Crystal  System  Functional  Constant-relaxation-time thermoelectric power for 10²⁰ electrons/cm³ at 300 K [uV/K]  Transport effective mass of electrons for n = 10²⁰ cm⁻³ at 300 K [m_0]  Nv*K* for electrons (n = 10²⁰ cm⁻³, T = 300 K)  (S²σ)_max for electron doping (CRTA, τ = 10 fs, T = 300 K) [μW/(cm K²)]  n-type PF_max (best axis, 300 K, τ = 10 fs) [μW/(cm K²)]  Best-to-worst-axis S²σ ratio at 300 K, at the electron concentration that maximises the best-axis S²σ
L21 AlRu₂Ta  temperature: 300, bands: hse06, doping: 20  Boltzmann transport at a constant relaxation time (r2SCAN's bands fitted to HSE06's, with spin-orbit coupling)  -71  0.28  2.6  6.0  6.0  1.0